compound	functional	remark	single-step enthalpy barrier at 298 K from separated reactants [kJ mol⁻¹]
gas-phase reaction InMe2(OiPr) + HF → InMeF(OiPr) + CH4	r2SCAN-D4//PBE0-D3(BJ)	not checked against measurements; the barrier from the reactants' complex may be much higher	2.0